At the HSE06+D3 level, rhombohedral La2GeCl2 (R-3m, No. 166) (+1.6% (0001) biaxial strain) shows a lattice strain Δd/d_0 of the (0001) planes of -1.318 %.
At the r2SCAN+D3(BJ) level, trigonal ordered PtS0.6Se1.2Te0.2 (P3m1, No. 156) (+2.25% (0001) biaxial strain) shows a lattice strain Δd/d_0 of the (0001) planes of -4.580 %.
At the DFT (r2SCAN) level, TcCuF6 (R-3) (-0.75% biaxial strain in the (0001) plane) shows a lattice strain Δd/d_0 of the (0001) planes of 0.606 %.
According to DFT (r2SCAN), rhombohedral ordered Cd0.6Mg0.4Te (R3m, No. 160) (+1.6% (0001) biaxial strain) has a lattice strain Δd/d_0 of the (0001) planes of -1.261 %.
According to HSE06+D3, Ga7AlS8 (P3m1) (-1% biaxial strain in the (0001) plane) has a lattice strain Δd/d_0 of the (0001) planes of 0.449 %.
According to r2SCAN+D3(BJ), TlGaSTe (P3m1) (+2% biaxial strain in the (0001) plane) has a lattice strain Δd/d_0 of the (0001) planes of -1.549 %.
According to DFT (r2SCAN), rhombohedral VMnCo4Ga2 (R-3m, No. 166) (+3% (0001) biaxial strain) has a lattice strain Δd/d_0 of the (0001) planes of -1.490 %.
At the DFT (r2SCAN) level, rhombohedral MnZrO3 (R3c, No. 161) (-0.75% (0001) biaxial strain) shows a lattice strain Δd/d_0 of the (0001) planes of 0.823 %.
According to r2SCAN+D3(BJ), trigonal TiPt2S2Se4 (P-3m1, No. 164) (-2% (0001) biaxial strain) has a lattice strain Δd/d_0 of the (0001) planes of 3.437 %.
At the DFT (r2SCAN) level, rhombohedral Sr2PtAl (R3m, No. 160) (+1.2% (0001) biaxial strain) shows a lattice strain Δd/d_0 of the (0001) planes of -0.980 %.
At the DFT (r2SCAN) level, rhombohedral WMoSi3C5 (R3m, No. 160) (-4.5% (0001) biaxial strain) shows a lattice strain Δd/d_0 of the (0001) planes of 2.158 %.
At the hybrid DFT (HSE06) level, rhombohedral CuInSi2O6 (R3, No. 146) (-0.5% (0001) biaxial strain) shows a lattice strain Δd/d_0 of the (0001) planes of 0.331 %.
At the DFT (r2SCAN) level, hexagonal ZnTe (P63mc, No. 186) (+2% (0001) biaxial strain) shows a lattice strain Δd/d_0 of the (0001) planes of -1.024 %.
At the DFT (r2SCAN) level, rhombohedral CaPd4O8 (R-3m, No. 166) (+1.5% (0001) biaxial strain) shows a lattice strain Δd/d_0 of the (0001) planes of -1.763 %.
According to r2SCAN+D3(BJ), TiWS2Se2 (P-3m1) (-0.5% biaxial strain in the (0001) plane) has a lattice strain Δd/d_0 of the (0001) planes of 0.165 %.
At the DFT-PBEsol level, trigonal CsScMnI6 (P312, No. 149) (+3% (0001) biaxial strain) shows a lattice strain Δd/d_0 of the (0001) planes of -4.107 %.
At the HSE06+D3 level, Sc2CI2 (P-3m1) (-0.5% biaxial strain in the (0001) plane) shows a lattice strain Δd/d_0 of the (0001) planes of 0.154 %.
At the DFT (r2SCAN) level, rhombohedral Al2B3P4As (R3m, No. 160) (-2% (0001) biaxial strain) shows a lattice strain Δd/d_0 of the (0001) planes of 0.663 %.
At the DFT (r2SCAN) level, rhombohedral Pd3Cu2In2 (R-3m, No. 166) (-1% (0001) biaxial strain) shows a lattice strain Δd/d_0 of the (0001) planes of 0.560 %.
According to DFT (r2SCAN), rhombohedral Hf2In2C (R-3m, No. 166) (-1.5% (0001) biaxial strain) has a lattice strain Δd/d_0 of the (0001) planes of 0.601 %.
At the HSE06+D3 level, rhombohedral Ge2S3H2 (R-3, No. 148) (-0.75% (0001) biaxial strain) shows a lattice strain Δd/d_0 of the (0001) planes of 0.743 %.
According to hybrid DFT (HSE06), trigonal MgZn5Se2Te4 (P3m1, No. 156) (-2.4% (0001) biaxial strain) has a lattice strain Δd/d_0 of the (0001) planes of 1.453 %.
At the hybrid DFT (HSE06) level, BeCdHgSe3 (P3m1) (+1% biaxial strain in the (0001) plane) shows a lattice strain Δd/d_0 of the (0001) planes of -0.682 %.
According to DFT (r2SCAN), rhombohedral SrCa2Cu9 (R-3m, No. 166) (-3% (0001) biaxial strain) has a lattice strain Δd/d_0 of the (0001) planes of 2.924 %.